Calculated properties

[PBEsol] orthorhombic PdSn: density of states within about 0.2 eV of the Fermi level = 0.241 states/eV per atom
[PBE] vanadium tungsten oxide V3WO8 (P1): largest spin moment on one atom = 1.253 μB